Calculated properties

La5C (space group R-3m) by r2SCAN meta-GGA -> elastic constant C33 54.44 GPa, elastic constant C44 3.07 GPa, Poisson's ratio (Hill average) 0.344, longitudinal speed of sound in a polycrystal 2.679 km/s, transverse speed of sound in a polycrystal 1.305 km/s, elastic Debye temperature 136.2 K